clean monoclinic HfO2(-111) surface, surface Hf atom (bonded to 6 O, and to N of the adsorbate; 0.9 Å below the adsorbate-free surface's top heavy atom; one of 2 alike) beside the adsorbed product of the step SiH(NMe2)3 → SiH(NMe2)2* + NMe2*, θ = 0.76 nm⁻²
functional: PBEsol ΔSCF on r²SCAN+rVV10 geometries
remark: its lab check passed, but had no case like this; the product may have lower forms; less sure for a transition metal in a compound
binding energy offset of the hafnium 4f7/2 photoemission peak from the substrate's own peak: 0.21 eV